crystal; symmetry; theory; result
monoclinic lanthanum arsenide (LaAs₂); Cc; r2SCAN; "distance between nearest arsenic atoms 2.45 Å; nearest-neighbour La–As distance 3.06 Å"
Sb2Se3; R-3c; r2SCAN+rVV10; nearest-neighbour Sb–Se distance 2.78 Å
tetragonal barium hafnium sulfide (Ba₄Hf₃S₁₀); I4/mmm; r2SCAN+rVV10; "nearest-neighbour Hf–S distance 2.48 Å; nearest-neighbour Ba–S distance 3.10 Å"
orthorhombic Ag₂Ba₂O₂Se₂Zn; Cmce; r2SCAN; "nearest-neighbour Zn–O distance 1.85 Å; nearest-neighbour Ag–Se distance 2.76 Å; nearest-neighbour Ba–O distance 2.78 Å"